Simulation summary

GGA-PBE predicts that cubic SrPbTi₂O₆ (Fm-3m, No. 225) (remark: doubtful: the cell and its end members may not have kept one structure) has a mixing enthalpy with respect to Pm-3m SrTiO₃ and Pm-3m PbTiO₃ of -0.830 meV per atom.